First-principles data

Crystal & System & Theory & Remark & lg(r$_{net}$ / s⁻¹) per site, competing pathways excluded, T = 150 °C & lg(r$_{net}$ / s⁻¹) per site, competing pathways excluded, T = 250 °C & lg(r$_{net}$ / s⁻¹) per site, competing pathways excluded, T = 350 °C \\
\hline
amorphous HfO2 with 6.7 OH per nm² & reaction O-H* + HfCl4 → O-HfCl3* + HCl at a full inhibitor layer of bis(dimethylamino)dimethylsilane (bound by SiMe2(NMe2)2 + H* → SiC4H12N* + C2H7N; 1.7 per nm²), 1.19 nm² cell, gas at 10 Pa & transition-state theory on HSE06-D3(BJ)//r2SCAN+rVV10 & not checked against measurements; one patch of a glass that a learned potential made; other bonds change too; with estimated vibrations & -5.5 & -1.9 & 0.5 \\